Compound & Symmetry & Case & Functional & Remark & Result \\
\hline
Ga3Al3P2As4 & #156 & +1.12% shear strain between [1-100] and [0001] & GLLB-SC & doubtful & electron band mass 0.13 m_0 \\
Au2O3 & #43 & - & PBE+D4 & - & hole effective mass m_h* harmonically averaged over directions 2.058 m_0 \\
Ba3P & #193 & at 2 GPa & MACE-MPA-0 (machine-learned potential) & - & lowest Γ-point phonon frequency excluding acoustic modes (imaginary reported as negative) 25.19 cm^-1 \\
In5N2As3 & #5 & -0.5% biaxial strain in the (001) plane & DFT (LDA) & - & strain energy E_s 0.417 meV atom⁻¹; mean in-plane stress (negative in compression) -0.626 GPa \\
Na2ZnBr4 & #62 & -2.25% biaxial strain in the (001) plane & HSE06@PBE & - & calculated band gap E_g 4.98 eV \\
InGaAs2 & #25 & - & DFT-r2SCAN & - & mean atomic volume 25.5 Å3/atom \\
Al2GaAs3 & #119 & +1% biaxial strain in the (110) plane & HSE06@PBE & - & calculated direct gap E_g,dir 2.048 eV \\
InAlPAs & Pmm2 & +1.5% shear strain between [100] and [001] & DFT-PBEsol & - & lowest Γ-point phonon frequency excluding acoustic modes (imaginary reported as negative) 76.27 cm^-1 \\